Calculated properties

bare NiAl (110) substrate, surface Ni atom (bonded to 6 Al and 4 Ni, and to Zr of the adsorbate; 0.1 Å below the adsorbate-free surface's top heavy atom) beside intact adsorbed Zr(NMe2)4, adsorption density 1.08 nm⁻² | PBEsol ΔSCF on r²SCAN+rVV10 geometries (remark: its lab check passed, but had no case like this) | Ni 2p3/2 binding energy (referenced to the Fermi level, calibrated to one measured line): 852.96 eV | Ni 2p3/2 chemical shift referenced to the substrate's own Ni 2p3/2 line: 0.09 eV